## SnLa₃N (R3̄m)
r²SCAN results
remark: the magnetic order is undecided
net magnetic moment μ: 0.1 Bohr magnetons per atom

## K3Na3Bi7Te14 (P3m1)
r2SCAN+rVV10 results
net magnetic moment μ: 0.0 Bohr magnetons per atom

## ilmenite-type TiZnO₃ (R3̄)
r2SCAN+U results
net magnetic moment μ: 0.0 Bohr magnetons per atom

## SnCu₂CaSe₄ (I4̄)
r²SCAN results
net magnetic moment μ: 0.0 Bohr magnetons per atom

## Al₁₂Rh₁₆CsAs₄ (P4/mmm)
r²SCAN results
net magnetic moment μ: 0.0 Bohr magnetons per atom

## Fe2Pt3Al (P2/m)
r²SCAN results
net magnetic moment μ: 0.0 Bohr magnetons per atom

## Au₂KSb₂ (P4/nmm)
r2SCAN+rVV10 results
net magnetic moment μ: 0.0 Bohr magnetons per atom

## Hg₂Ag₂SiTeSe₂S₂ (C2)
r²SCAN results
net magnetic moment μ: 0.0 Bohr magnetons per atom

## Tl3O(BrO4) (P21)
r²SCAN results
net magnetic moment μ: 0.0 Bohr magnetons per atom

## SnSe₂O₈ (P3̄)
HSEsol results
net magnetic moment μ: 0.0 Bohr magnetons per atom

## Mo₃W₄Ta₂ (I4mm)
r²SCAN results
net magnetic moment μ: 0.0 Bohr magnetons per atom

## Ta₄Ru₄La₃Sr₅O₂₄ (P1)
r²SCAN results
remark: the magnetic order is undecided
net magnetic moment μ: 0.0 Bohr magnetons per atom

## Ta₂Cs₃As₄O₁₂Cl (P2₁/m)
r²SCAN results
net magnetic moment μ: 0.0 Bohr magnetons per atom

## Nb₃F₇ (I4/mmm)
r2SCAN+rVV10 results
net magnetic moment μ: 0.0 Bohr magnetons per atom

## Cu₃Pt₄ (R3̄m)
r²SCAN results
net magnetic moment μ: 0.0 Bohr magnetons per atom

## V₁₇TmB₃₆ (Pmmm)
r²SCAN results
remark: 4f moments left out; the magnetic order is undecided
net magnetic moment μ: 0.0 Bohr magnetons per atom

## CaSnTe2 (P-3m1)
HSE06+D3 results
net magnetic moment μ: 0.0 Bohr magnetons per atom

## Ti6NiPd (P4mm)
r²SCAN results
net magnetic moment μ: 0.0 Bohr magnetons per atom

## CuPt₇Lu₆ (R3̄)
MS2 results
net magnetic moment μ: 0.0 Bohr magnetons per atom

## PbSnSe2 (P4mm)
vdW-DF3-opt2 results
net magnetic moment μ: 0.0 Bohr magnetons per atom

## CuPS (P2₁3)
r²SCAN results
net magnetic moment μ: 0.0 Bohr magnetons per atom

## ThAu₂Y₂Ba₄O₈ (C2/m)
r²SCAN results
net magnetic moment μ: 0.0 Bohr magnetons per atom

## chalcopyrite CdSiAs₂
SCAN results
net magnetic moment μ: 0.0 Bohr magnetons per atom

## Ta₂TiO₇ (C2/c)
r²SCAN results
net magnetic moment μ: 0.0 Bohr magnetons per atom

## IrHo₃ (Pnma)
r²SCAN results
remark: 4f moments left out
net magnetic moment μ: 0.0 Bohr magnetons per atom

## BiRbO₃ (R3̄)
r²SCAN results
net magnetic moment μ: 0.0 Bohr magnetons per atom

## SnMg₇ScCa (Amm2)
r²SCAN results
remark: the magnetic order is undecided
net magnetic moment μ: 0.0 Bohr magnetons per atom

## Pt₃Hf₁₀B₁₇ (Cmcm)
r²SCAN results
net magnetic moment μ: 0.0 Bohr magnetons per atom

## AuMn₂Te₆ (P2₁/c)
r²SCAN results
net magnetic moment μ: 0.0 Bohr magnetons per atom

## ZnO (I4̄3d)
HSE06 results
net magnetic moment μ: 0.0 Bohr magnetons per atom
lab value: ZnO (P63mc): saturation moment per atom = 0.0045 μB (298 K, defect-induced magnetism, 480 nm thick film, maximum versus thickness; bulk is diamagnetic, SQUID magnetometry)

## zircon-type VLuO₄ (I4₁/amd)
HSE06 results
net magnetic moment μ: 0.0 Bohr magnetons per atom

## Li₃SbTe₄ (I4̄2m)
r2SCAN+rVV10 results
net magnetic moment μ: 0.0 Bohr magnetons per atom